{"formula": "tetragonal InPtZrLi", "sg": "P4/nmm", "xc": "HSE06", "remark": "doubtful: it includes the strain energy of another functional's geometry", "formation energy [eV/atom]": -0.76}
{"formula": "monoclinic SnVS₂Se₂", "sg": "Pm", "case": "biaxially strained by +3% in the (100) plane", "xc": "r²SCAN+rVV10", "theoretical band gap [eV]": 0.00}
{"formula": "monoclinic C₆H₈N₂O₃", "sg": "C2/c", "case": "under an applied pressure of 1.5 GPa", "xc": "r²SCAN+rVV10", "remark": "doubtful", "electron effective mass [m_e]": 3.68}
{"formula": "tetragonal RbCs₃Se₂", "sg": "P-4m2", "xc": "PBEsol", "elastic constant C13 [GPa]": 9.20, "elastic constant C33 [GPa]": 23.80, "elastic constant C44 [GPa]": 4.66, "Poisson's ratio (Hill average)": 0.324, "longitudinal speed of sound in a polycrystal [km/s]": 2.366, "transverse speed of sound in a polycrystal [km/s]": 1.206}